According to HSE06, the Be–O complex (Be_{C}–O_{C}) in carbon (C) (Fd-3m, No. 227) (charge -1, spin 1/2, about Cs symmetry, nucleus: C with 4 C at 1.49 to 1.55 Å, 1.49 Å from the atom with the most spin) has a principal ¹³C hyperfine value (smallest in size) of -25.7 MHz, a principal ¹³C hyperfine value (middle in size) of -28.1 MHz, a principal ¹³C hyperfine value (largest in size) of -29.4 MHz and a core-polarization part of the isotropic ¹³C hyperfine coupling of 3.45 MHz. At the HSE06 level, the C–Mg complex (C_{O}–Mg_{Hf}) in HZO (HfZrO4) (Pc, No. 7) (polar orthorhombic phase, Hf and Zr in alternate (001) planes, charge -1, spin 1/2, on the O site with 2 Hf and 1 Zr at a mean 2.11 Å, about C1 symmetry, nucleus: C with 1 O at 1.40 Å, 1 Hf at 2.21 Å, 2 Zr at 2.31 to 2.54 Å and 1 Mg at 2.33 Å, part of the defect and with the most spin) shows a principal ¹³C hyperfine value (smallest in size) of -6.20 MHz, a principal ¹³C hyperfine value (middle in size) of -12.7 MHz, a principal ¹³C hyperfine value (largest in size) of 166 MHz and a core-polarization part of the isotropic ¹³C hyperfine coupling of -67.1 MHz. At the HSE06 level, the Cl–P complex (Cl_{C}–P_{Si}) in 4H-silicon carbide (4H polytype, charge +1, spin 1/2, on the hexagonal site of C and the hexagonal site of Si, about Cs symmetry, nucleus: C with 4 Si at 1.88 to 1.90 Å, 4.4 Å from the atom with the most spin) shows a principal ¹³C hyperfine value (smallest in size) of 22.1 MHz, a principal ¹³C hyperfine value (middle in size) of 22.2 MHz, a principal ¹³C hyperfine value (largest in size) of 26.5 MHz and a core-polarization part of the isotropic ¹³C hyperfine coupling of -0.96 MHz.